1. InGaSb2 (P2/m): DFT (r2SCAN) density 6.696 g/cm³, mean distance to the nearest neighbour 2.894 Å, lattice constant a 5.120 Å, lattice constant b 4.137 Å, lattice constant c 5.297 Å, β of the conventional cell 108.9 °
2. GeS2 (I-42d), at 6 GPa: GW (G0W0 from PBE) calculated smallest direct gap 3.186 eV
3. Mg7Sn (P-6m2, hexagonal): DFT (r2SCAN) (remark: doubtful: the k-mesh, or the interpolation on it, may be too coarse) lattice constant a 6.293 Å, lattice constant c 5.267 Å
4. ZnAlSbSe (R3m): DFT (r2SCAN) calculated band gap 0.59 eV
5. KLaCs2I6 (R3, rhombohedral): r2SCAN+D3(BJ) (remark: doubtful: it includes the strain energy of another functional's geometry) formation energy -1.99 eV/atom
6. Zr3VRu4 (Im-3m, cubic): AM05 (remark: doubtful: it includes the strain energy of another functional's geometry) energy of mixing from VRu and ZrRu in the Pm-3m structure 86.01 meV/atom
7. Ti2MoNi (P4/mmm, tetragonal): MS1 volume 14.6 Å³/atom
8. CsNO2 (cesium nitrite) (C2, monoclinic): DFT (r2SCAN) hole mass (harmonic mean over directions) 4.681 m_e